Task: estimate the r²SCAN result for an Ag interstitial defect in monoclinic boron carbide (Cm, #8).
Answer: Bader charge of the Ag atom (defect charge +1) 0.27 e and Bader charge of the Ag atom (defect charge -1) 0.35 e

Task: estimate the r2SCAN+rVV10 result for an amorphous Si2N2O surface carrying 1.7 NH2, 3.4 OH and 3.4 NH per nm², with 0.8 HF per nm² adsorbed (1.18 nm² surface cell) (remark: a rebuilt layer, which a real surface needn't reach; from a provisional projection; one patch of a glass that a learned potential made; the starting surface has a lower form).
Answer: mean H-N ICOHP (added H bonded to 1 N) -9.02 eV and mean H-N bond order ICOBI (added H bonded to 1 N) 0.83

Q: What does r²SCAN give for an O atom (bonded to 2 In and 2 Ga; 3.42 Å from the defect) at an O vacancy (charge +2; the missing O was bonded to 3 In and 1 Ga; nearest metals In at 2.0 Å, In at 2.1 Å, Ga at 2.3 Å, In at 2.5 Å and Ga at 3.3 Å) in amorphous InGaO_x (In/Ga = 1/1) (remark: not checked against measurements; a learned potential made the glass; without the cell's charged background, about 0.2 eV higher per unit of positive charge; with the core hole its sign may differ)?
A: The initial-state O 1s binding-energy shift (relative to its element's mean in the defect-free film) is 0.17 eV and the initial-state O 1s binding-energy shift (relative to the same atom without the defect) is 0.09 eV.

Task: estimate the harmonic transition-state theory on r2SCAN+rVV10//rev-vdW-DF2 result for the reaction Ti(C6H6)2* → Ti(C6H6)* + C6H6* on Si-terminated C54-TiSi2(111) precovered with 1.7 C6H6 per nm² (surface cell area 1.82 nm²) (remark: the same calculation in rev-vdW-DF2 missed its lab check on clean surfaces' barriers; the path may rise further; only an estimate, as no saddle converged; may be too fast, as any rise to the separated fragments isn't counted).
Answer: log10 of the forward rate constant in s⁻¹ (200 °C) 5.9, log10 of the forward rate constant in s⁻¹ (300 °C) 7.2 and log10 of the forward rate constant in s⁻¹ (400 °C) 8.2

Task: estimate the r2SCAN+rVV10+SOC result for substitutional Ru on the N site (Ru_N) in freestanding monolayer h-BN (remark: such values missed their lab check).
Answer: transition level above valence band (+1/0) 0.30 eV, transition level relative to the vacuum level (+1/0) -5.74 eV, transition level above valence band (0/-1) 3.21 eV and transition level relative to the vacuum level (0/-1) -2.83 eV

Task: estimate the HISS result for N on Se's site in 2H-WSe2 (P63/mmc) (net spin 1 μB at charge 0 and 0 μB at charge -1) (remark: such values missed their lab check).
Answer: relaxation energy (charge 0, from the geometry of charge -1) 0.03 eV, Huang Rhys factor (charge 0, from the geometry of charge -1) 1.6, effective phonon energy (charge 0, along the 0/-1 configuration coordinate) 18 meV, relaxation energy (charge -1, from the geometry of charge 0) 0.03 eV, Huang Rhys factor (charge -1, from the geometry of charge 0) 1.7 and effective phonon energy (charge -1, along the 0/-1 configuration coordinate) 19 meV

Q: What does GGA-PBEsol give for perovskite-type BaZrO3 with 1 Mg on the Zr sublattice and 1 vacancy on the O sublattice per 8 formula units (lowest-energy configuration found, zero stress, space group Cm, pseudocubic axes with a ≤ b ≤ c) (remark: not checked against measurements; functionals disagree on whether it's polar; the cell is polar, so this may be a frozen ferroelectric's response; includes local shifts around the defects)?
A: The ionic polarization from formal charges is 5.1 μC/cm².

Task: estimate the HSE06 + one-dimensional multiphonon theory result for substitutional C on the Si site adjacent to a H interstitial defect in low quartz (silica) (spin-polarized, total moment 0 μB at charge state +1 and 1 μB at charge state 0, not the lowest-energy structure but a metastable one at charge state 0) (remark: one charge is never the lowest (negative U); one vibration describes it poorly; other routes probably dominate; such values missed their lab check badly, and real capture can be far faster).
Answer: direct multiphonon capture cross-section at 300 K (electron capture at charge +1) 9.6e-15 cm², direct multiphonon capture cross-section at 150 K (electron capture at charge +1) 1.8e-14 cm², direct multiphonon capture cross-section at 450 K (electron capture at charge +1) 7.3e-15 cm², direct multiphonon capture coefficient at 300 K (electron capture at charge +1) 1.6e-07 cm³/s and activation energy of the capture cross-section near 300 K (electron capture at charge +1) -0.02 eV

Task: estimate the r²SCAN result for substitutional C on the As site adjacent to a H interstitial defect in zinc-blende aluminum arsenide (F-43m, #216) (charge -2, C2v symmetry, local vibrational mode: the 6th highest of 14).
Answer: isotope shift of the harmonic wavenumber (¹³C in place of ¹²C at the defect's C) -16.6 cm-1

Task: estimate the HSE06 result for interstitial C in zinc-blende InP (F-43m) (in the lowest form on its migration path) (remark: a rival form or path lies close; the same calculation in r2SCAN missed its lab check).
Answer: lowest principal value of the elastic dipole (positive if it expands the crystal) (charge +2, Fermi level at the valence band top) 9.5 eV, middle principal value of the elastic dipole (positive if it expands the crystal) (charge +2, Fermi level at the valence band top) 10.7 eV and highest principal value of the elastic dipole (positive if it expands the crystal) (charge +2, Fermi level at the valence band top) 10.7 eV

Task: estimate the harmonic transition-state theory on optB88-vdW//rev-vdW-DF2 result for Mo((CH3)3CN)2(N(CH3)2)2* → Mo((CH3)3CN)(N(CH3)2)2* + (CH3)3CN* on Mo(321) with 5.4 CO/nm² preadsorbed (surface cell area 1.67 nm²) (remark: the same calculation in rev-vdW-DF2 missed its lab check on clean surfaces' barriers; the barrier may be far too high, as the path may not begin at the reactant's lowest pose; the layer rearranges into a higher form than its reference, and a lower one may exist; may be too fast, as any rise to the separated fragments isn't counted).
Answer: log10 of the forward rate constant in s⁻¹ (200 °C) 4.6, log10 of the forward rate constant in s⁻¹ (300 °C) 5.8, log10 of the forward rate constant in s⁻¹ (400 °C) 6.6 and log10 of the reaction probability per collision from the gas (300 °C, if the layer doesn't block it) 0.0

Q: What does r²SCAN give for substitutional F on the O site adjacent to substitutional La on the Al site in α-alumina (R-3c, #167) (net charge -1 e)?
A: The Bader charge of O (one atom 2.8 Å from the defect's centre) is -1.59 e, the Bader charge of O (one atom 2.9 Å from the defect's centre) is -1.66 e, the Bader charge of Al (one atom 2.9 Å from the defect's centre) is 2.52 e, the Bader charge of O (one atom 3.0 Å from the defect's centre) is -1.69 e, the Bader charge of O (one atom 3.1 Å from the defect's centre) is -1.67 e and the Bader charge of O (one atom 3.2 Å from the defect's centre) is -1.59 e.

Task: estimate the r²SCAN result for interstitial Ir in amorphous LaAlO3 (in the +1 charge state, mean over the most stable site of each cell) (remark: this method missed its lab check; a learned potential made the glass).
Answer: distance from Ir to its nearest atom 2.02 Å

Q: What does r²SCAN give for substitutional Si on the Hf site in orthorhombic hafnium oxide (Pca2_1, #29) (spin-polarized, total moment 0 μB at charge state 0 and 1 μB at charge state -1, not the lowest-energy structure but a metastable one at charge state 0) (remark: such energies were too low in their lab check)?
A: The vertical photoionization energy (electron release from charge -1) is 2.83 eV and the vertical emission energy if radiative (hole capture at charge -1) is 2.11 eV.

Q: What does HSE06 on r2SCAN geometries give for an O atom (bonded to 2 In and 1 Ga at 1.85 to 2.16 Å) in amorphous InGaO_x (In/Ga = 2/1) (defect-free quenched configuration #3) (remark: such values missed their lab check; a learned potential made the glass)?
A: The quadrupole coupling C_Q of ¹⁷O is 5.37 MHz.

Q: What does r²SCAN give for substitutional Al on the Zn site adjacent to substitutional Li on the Zn site in wurtzite zinc oxide (P6_3mc, #186) (charge 0, Cs symmetry, local vibrational mode: the 10th highest of 10, in a phonon gap) (remark: its lab check passed, but had no case like this)?
A: The harmonic wavenumber is 309 cm-1.

Q: What does PBEsol on HSE06 geometries give for Bi on a lattice site adjacent to C on a lattice site in germanium-I (at the measured lattice, charge 0, spin 1/2, about C3v symmetry, nucleus: Bi with 1 C at 2.56 Å and 3 Ge at 2.71 to 2.72 Å, part of the defect, 2.56 Å from the atom with the most spin)?
A: The net spin on the atom (in its Voronoi cell) is 0.061 electrons.

Task: estimate the ωB97X-D3(BJ) result for gaseous WO(N(CH3)2)(SiH3O)Cl2.
Answer: dipole moment 4.27 D

Task: estimate the rev-vdW-DF2 result for ruthenium acetylacetonate Ru(acac)3 on ruthenium (10-15) precovered with boron at 10.6 atoms/nm² (1.69 nm² cell, acac: acetylacetonate) (remark: the surface itself rearranges; the program warned about an electronic state; the search may have missed a lower arrangement of the layer).
Answer: shortest bond from adsorbate C to surface Ru 2.15 Å, shortest bond from adsorbate O to surface Ru 2.15 Å, longest C-C bond length within the adsorbate 1.51 Å, longest Ru-O bond length within the adsorbate 2.04 Å and longest C-O bond length within the adsorbate 1.39 Å

Task: estimate the r²SCAN result for an O atom (bonded to 2 Ga and 1 Zn; 3.91 Å from the defect) at interstitial H (charge -1; as a hydroxyl; nearest metals Ga at 2.5 Å, Zn at 2.5 Å, Zn at 2.6 Å, Ga at 2.7 Å and In at 2.9 Å) in amorphous In-Ga-Zn oxide (In:Ga:Zn = 1:3:2) (remark: not checked against measurements; a learned potential made the glass; metals trap two of the electrons, and in HSE06 such forms are almost never as stable as charge +1; includes a lasting rearrangement of the glass; without the cell's charged background, about 0.2 eV higher per unit of positive charge; with the core hole its sign may differ).
Answer: initial-state O 1s binding-energy shift (relative to its element's mean in the defect-free film) -0.27 eV and initial-state O 1s binding-energy shift (relative to the same atom without the defect) -0.02 eV

Q: What does BEEF-vdW on rev-vdW-DF2 geometries give for an ordered monolayer of the alcohol C18H38O (R-OH → RO* + ½ H2, R = octadecyl) on bare Co(0001) (4.76 molecules per nm², 1 per cell) (remark: this kind of calculation missed its lab check; such changes were mostly too negative)?
A: The change in work function on coating is -1.94 eV.

Task: estimate the r²SCAN result for an O atom (bonded to 3 Ga at 1.87 to 1.96 Å) in amorphous In-Ga oxide (In:Ga = 1:5) (defect-free, quenched sample 7) (remark: such values missed their lab check; a learned potential made the glass; the sign means little, as η is near 1).
Answer: quadrupole coupling C_Q of ¹⁷O 4.48 MHz and field-gradient asymmetry η 0.98

Task: estimate the RPBE on r2SCAN+rVV10 geometries result for the short-circuited TiN(111)/wz-Al0.67Sc0.33N(0001)/TiN(111) heterostructure with each electrode terminated by its Ti plane (8 cation planes thick, ordered alloy with zigzag chains of the rarer cation, rock-salt TiN strained to fit the film, abrupt single-domain model, with 1/3 N removed and 1/3 O added for each outermost cation at its top interface, at the bottom electrode) (remark: the same calculation in r2SCAN+rVV10 missed its lab check; the electrode is strained by up to 5.6%; includes any change in the interface's bonding).
Answer: change in the electron barrier on polarization switching (pointing away from the electrode minus toward it) -1.10 eV

Q: What does optB86b-vdW on r2SCAN geometries give for Pt migration by the vacancy mechanism in Mo2C (Pbcn) (on Mo's site, paired with a vacancy of Mo, axes a < c < b) (remark: the same calculation in r2SCAN missed its lab check)?
A: The activation energy of diffusion at a fixed vacancy concentration is 2.30 eV.

Q: What does DD-PBE0 give for O interstitial in amorphous Ga-Zn-O (Ga:Zn = 1:1) (site that relaxes to a peroxide ion in charge state 0, with one O bonded to two Ga at 1.92 and 1.93 Å and the second O to two Zn at 2.04 and 2.13 Å, EF = E_CBM, μ referenced to ½O2) (remark: a learned potential made the glass; not checked against measurements, and a related check on crystals missed; one site in one model; may include the glass's own relaxation)?
A: The formation energy (charge 0) is 1.16 eV.

Q: What does r2SCAN on HSE06 geometries give for substitutional S on the O site in beta-gallium oxide (charge +3, spin 1/2, on the O site with 3 Ga at a mean 1.91 Å, about C1 symmetry, nucleus: Ga with 5 O at 1.88 to 2.03 Å, 2.92 Å from the atom with the most spin) (remark: this charge is never the stable one)?
A: The quadrupole coupling eQVzz/h of ⁶⁹Ga is 21.0 MHz and the net spin on the atom (in its Voronoi cell) is 0.003 electrons.

Task: estimate the r2SCAN-D4/SMD//B3LYP-D4 result for the aqueous reaction Si(NHSiH3)2(NH2)-NHSiH3 + HF2⁻ (Si–N scission, SiN_x cluster model) (with 3 extra explicit water molecules and 1 M etchant, via an associative route) (remark: this method missed its lab check).
Answer: Gibbs energy of the third intermediate relative to the separated reactants (adduct, 25 °C) 30.2 kJ/mol and Gibbs energy of the fourth intermediate relative to the separated reactants (adduct, 25 °C) 3.2 kJ/mol

Q: What does rev-vdW-DF2 with HSE06 band edges give for substitutional Ge on the Mg site in cubic ordered Mg0.75Cd0.25Te (P-43m, #215) (ordered alloy, chemical potentials referenced to the elemental phases) (remark: not checked against measurements)?
A: The formation energy with Fermi level in mid gap is 2.37 eV and the most stable charge with Fermi level in mid gap is 0.00 e.

Task: estimate the r2SCAN ΔSCF on r2SCAN+rVV10 geometries result for an Al atom (bonded to 3 C, and to N of the surface) of intact adsorbed AlEt3 on Si(100)-(2×1) with every dimer capped by one NH2 and one H, the NH2 groups aligned on one side of the row (surface coverage 0.85 nm⁻²) (remark: not checked against measurements).
Answer: core-level Al 2p3/2 binding-energy shift (relative to Al bonded to 3 C in gaseous AlEt3) -2.86 eV, initial-state part of the Al 2p3/2 shift (relative to Al bonded to 3 C in gaseous AlEt3) -1.42 eV and final-state (screening) part of the Al 2p3/2 shift (relative to Al bonded to 3 C in gaseous AlEt3) -1.44 eV

Task: estimate the ωB97M-V/SMD//B3LYP-D4 result for the second transition state in the aqueous cleavage of the Si-O bond of Si(OH)2-O in the ring Si(OH)2O(SiH2O)4 (a cluster model of SiO2) by H2PO4⁻ (3 further explicit waters, etchant at 1 mol/L, associative path; at this point: Si-O breaks and H transfer).
Answer: Si-O Wiberg bond order (bond to the leaving group) 0.38, intrinsic atomic orbital charge on the central Si 1.86 e and intrinsic atomic orbital charge on the leaving O -0.91 e

Task: estimate the LAK on r2SCAN geometries result for F-43m ZnSe containing 3.4×10²⁰ cm⁻³ of Br_Se defects (1.56% of Se sites) (periodic charge-neutral doping, pristine r2SCAN lattice constants, SOC not included) (remark: the same calculation in HSE06 missed its lab check).
Answer: calculated change in the band gap on doping (between the host-like band edges) -0.017 eV

Task: estimate the r2SCAN+rVV10 result for the reaction Sr-O + NH3 → Sr-NH2 + H-O of one molecule with one Sr-O bond in non-crystalline SrTiO3 (site: 2.5 Å Sr–O bond (typical), attacked Sr CN 8 (O), leaving O with 1 Ti and 3 Sr neighbours at 94°, 106° and 114° to the bond, transition state) (remark: a learned potential made the glass; other bonds change too).
Answer: Bader charge of the attacked Sr 1.61 e, Bader charge of the leaving O -1.31 e, Bader charge of the molecule's N -1.44 e and Bader charge of the transferred H 0.60 e